First-principles data

[r2SCAN+rVV10] Ruddlesden–Popper Cs2PbBr4: magnetic moment = 0.00 μ_B/atom
[r2SCAN meta-GGA] V5Co in Cmmm, orthorhombic: magnetic moment = 0.04 μ_B/atom
[r2SCAN meta-GGA] KY(CO3)2 in C2/c, monoclinic: magnetic moment = 0.00 μ_B/atom
[r2SCAN meta-GGA] Mg3Te2Se in Cc, monoclinic: magnetic moment = 0.00 μ_B/atom
[r2SCAN meta-GGA] AlV3O9 in C2/c, monoclinic: magnetic moment = 0.00 μ_B/atom
[r2SCAN+rVV10] SnAsSe in C2/m: magnetic moment = 0.00 μ_B/atom
[r2SCAN meta-GGA] YFe2Ge2 in I4/mmm, tetragonal: magnetic moment = 1.06 μ_B/atom
[HSE06 hybrid DFT] InV2O6 in C2/m, monoclinic: magnetic moment = 0.00 μ_B/atom